F_N substitutional defect near the Al₂O₃/GaN(0001) interface, d = 4.7 Å into GaN, interface 1: Ga-polar GaN(0001)/Al₂O₃ by HSE06 (remark: one site in one model; shallow levels aren't counted) → stable charge with the Fermi level at the VBM of GaN 2 e, stable charge with the Fermi level at the CBM of GaN 0.00 e